Calculated properties

We ran RPBE on Mo-site Pt in alpha-MoSi2 [I4/mmm, #139] (remark: not checked against measurements) and found that its relaxation volume is 3.0 Å³, its slope of the formation energy with tensile biaxial strain in the (001) plane is -102 meV/% and its slope of the formation energy with tensile strain under uniaxial stress along [100] is -38 meV/%. When an O atom (bonded to 2 Ga and 1 Zn; to 3 Ga and 1 Zn without the defect; 2.08 Å from the defect) at an O vacancy holding two H (charge +2; as one H on metal and a hydroxyl; the missing O was bonded to 3 Ga; nearest metals Ga at 1.8 Å, Ga at 1.9 Å, Ga at 2.2 Å, Ga at 3.4 Å and Ga at 3.7 Å) in gallium zinc oxide (amorphous, 5 Ga per 1 Zn) is calculated with HSE06 on r²SCAN geometries (remark: such values missed their lab check; a learned potential made the glass), the quadrupole coupling C_Q of ¹⁷O is 6.31 MHz. We ran ωB97X-D3(BJ) on gaseous SiPh(OMe)3⁺ (doublet, cation of: trimethoxy(phenyl)silane) and found that its Si-C distance (center to ligand) is 1.897 Å, its Si-O distance (center to ligand) is 1.608 Å, its smallest C-Si-O angle is 103 degrees, its largest C-Si-O angle is 108 degrees, its smallest O-Si-O angle is 110 degrees and its largest O-Si-O angle is 117 degrees. We ran one-shot HSE06 on r²SCAN+rVV10 orbitals and geometries on an isolated slab with 6 metal-atom layers built from bulk non-polar Pbcn Hf0.5Zr0.5O2 in the (100) orientation (orientation given in the axes of a 4.9 × 5.7 × 5.2 Å cell, Hf planes alternating with Zr planes, 2 H2O per surface, in-plane cell area 30 Å²) (remark: not checked against measurements) and found that its energy relative to the bulk monoclinic (P21/c) phase and free H2O at 0 K is 84.9 meV per cation and its energy of the crystal that it was cut from relative to the bulk monoclinic (P21/c) phase is 82.2 meV per cation. When the reaction SiCl3CH3* → SiCl2CH3* + Cl* on Si-terminated ZrSi2(021) (axes c < a < b) is calculated with RPBE//rev-vdW-DF2 (remark: DFT didn't follow the whole path), the energy of the transition state relative to the gas-phase reactant is 0.99 eV. When single Sn atom on freestanding monolayer 1H-WSe2 with an O_Se substitutional defect in the upper face is calculated with rev-vdW-DF2 on r²SCAN+rVV10 geometries (remark: not checked against measurements; assumes that the spin changes freely), the barrier to pass through the sheet from where it lands (from above) is 5.01 eV and the barrier to pass through the sheet from where it lands (from below) is 4.76 eV. We ran scalar-relativistic r²SCAN on the oxygen–krypton neutral-atom pair in isolation (most stable electronic state found) and found that its highest occupied orbital energy (2.8 Å apart) is -7.68 eV. When the gas-phase reaction InMe2(OtBu) → InMe2 + OtBu is calculated with ωB97M(2)//PBE0-D3(BJ) (remark: not checked against measurements), the bond dissociation enthalpy at 298 K is 346.8 kJ/mol. When one Mn atom on free-standing monolayer 1T-HfS2 with one S vacancy in the upper face is calculated with rev-vdW-DF2 on r²SCAN+rVV10 geometries (remark: the same calculation in r2SCAN+rVV10 missed its lab check), the binding energy (at its deepest site, against the free atom, positive if bound) is 3.04 eV, the energy relative to the free atom (at the transition state for passing through) is -0.85 eV, the energy relative to an adatom on the pristine sheet (at its deepest site) is -0.48 eV and the energy relative to an adatom on the pristine sheet (at the transition state for passing through) is 1.71 eV. We ran r2SCAN meta-GGA on polar o-Hf0.25Zr0.75O2 with 3.12% of the cations replaced by Ca and 1.56% of the O sites left vacant as compensation (σ = 0, single SQS configuration, Zr24Hf7CaO63) (remark: not checked against measurements) and found that its lattice constant a is 5.280 Å, its lattice constant b is 5.066 Å and its lattice constant c is 5.108 Å. We ran r²SCAN with HSE06 band edges + a hydrogenic model with r²SCAN's band mass on Cd-site Y in zinc-blende CdS (under the most favourable growth conditions for the dopant, Δμ_Y = -3.62 eV and Δμ_Cd = 0 eV relative to the elemental phases) (remark: not checked against measurements) and found that its formation energy with Fermi level at valence band top (charge 0) is 1.16 eV. We ran rev-vdW-DF2//r²SCAN+rVV10 on the reaction Ni* + AlCl3(g) → [1 Al in Ni's place, with 1 Cl adsorbed]* + NiCl2(g) at a top Ni atom (originally bonded to 5 O) on bare NiO(100) (1.38 nm² cell) (remark: not checked against measurements) and found that its reaction energy of the conversion is -1.19 eV. When the reaction AlF2* → AlF* + F* on Mo(321) is calculated with RPBE//rev-vdW-DF2, the activation barrier from the adsorbed reactant is 0.12 eV. We ran rev-vdW-DF2 on Os on W's site in free-standing monolayer 2H-WS2 (remark: such values missed their lab check) and found that its transition level above valence band (0/-1) is 2.01 eV, its transition level below conduction band (0/-1) is -0.14 eV and its transition level relative to the vacuum level (0/-1) is -3.92 eV. When a ferroelectric o-phase (Pca21) Hf0.5Zr0.5O2 (001) layer between two grounded Mo (110) contacts (8 cation layers thick, ordered alloy, bcc Mo strained to match the film, abrupt interfaces, single domain, polarization relative to cubic fluorite, 1/2 extra O per outermost cation at the top interface, P pointing away from that interface) is calculated with PBEsol on r²SCAN+rVV10 geometries (remark: not checked against measurements; includes any change in the interface's reconstruction), the energy change from the stoichiometric interface (relative to O2 at 0 K, uncorrected) is -3.97 eV per O added. We ran r²SCAN+rVV10 with HSE06 band edges on the Cr interstitial in hexagonal BN (remark: a lower state may be missing) and found that its highest stable charge is 2 e and its lowest stable charge is -1 e. We ran HISS on a regular Si-O bond near the interface of SiO2 on Si0.75Ge0.25(001) strained to Si (0.6 Å into the Si0.75Ge0.25 from interface 1, total charge 0, reaction: Si-O + H2O → Si-OH + H-O) (remark: one path at one site in one model; the products have a lower arrangement; not checked against measurements) and found that its reverse barrier is 0.33 eV and its reaction energy (final less initial state) is 1.38 eV. When MoCl5 adsorbed on amorphous SiO2 with 4.1 F per nm² (intact molecule, surface coverage 0.69 nm^-2) is calculated with rev-vdW-DF2//r²SCAN+rVV10 (remark: not checked against measurements; one small patch, and a learned potential made the glass; the surface is metastable, as it has a lower form), the adsorption energy (negative if bound) is -0.53 eV. We ran CCSD(T)//ωB97X-D3(BJ) on the process B(O)H(g) + e⁻ → BH(g) + O⁺(g) + 2e⁻ (remark: not checked against measurements) and found that its thermochemical threshold energy at 0 K is 22.94 eV. When a C atom (in CH3Cl2Si; bonded to 3 H and Si) of reacted SiMeCl3 (split into CH3Cl2Si (on Cu) and Cl (on Cu)) on adsorbate-free Cu(111) (surface coverage 1.14 nm⁻²) is calculated with PBEsol ΔSCF on r²SCAN+rVV10 geometries (remark: not checked against measurements; other products may be lower), the core-level C 1s binding-energy shift (relative to C bonded to 3 H and Si in gaseous SiMeCl3, after adding the adsorbate-free surface's work function) is -2.16 eV. We ran r²SCAN+rVV10 on single Nb atom on free-standing graphene with a six-atom vacancy (one ring removed) whose 6 edge atoms are substituted by O (remark: this method missed its lab check) and found that its binding energy (at its deepest site, against the free atom, positive if bound) is 1.66 eV, its energy relative to bulk Nb (at its deepest site) is 5.10 eV and its energy relative to an adatom on the pristine sheet (at its deepest site) is -0.42 eV. We ran LC-ωPBE-D3(BJ)/SMD//B3LYP-D4 on Si–O bond cleavage in Si(OH)F2-OSiH3 (a cluster model of SiO2) by H3PO4 in aqueous solution (3 extra explicit H2O, [etchant] = 1 M, associative pathway) (remark: this method missed its lab check; in ωB97M-V/SMD it lies below a neighboring minimum, so is no barrier from that side) and found that its Gibbs energy of the second transition state relative to the separated reactants (H transfer, 25 °C) is 43.4 kJ/mol. When the aqueous half-reaction [RuF4(H2O)2] + e⁻ ⇌ [RuF4(H2O)2]⁻ is calculated with ωB97M-V/SMD//B3LYP-D4 with no outer waters and a literature proton hydration energy (remark: this method missed its lab check; the method's mean absolute error on like measurements is 0.49 V), the standard reduction potential vs SHE is 0.95 V. When Al on Si's site next to interstitial H in diamond cubic Si [Fd-3m] (charge 0, atom: Si with 3 Si at 2.34 to 2.35 Å and 1 Al at 2.38 Å, 2.4 Å from the defect) is calculated with r²SCAN ΔSCF (remark: such values missed their lab check; one k-point can split like atoms by about 0.3 eV; the frozen core may make Si's shifts 10 to 20% too large), the core-level Si 2p binding-energy shift (relative to the perfect crystal) is -0.46 eV, the initial-state part of the Si 2p shift (relative to the perfect crystal) is -0.47 eV and the final-state (screening) part of the Si 2p shift (relative to the perfect crystal) is 0.01 eV.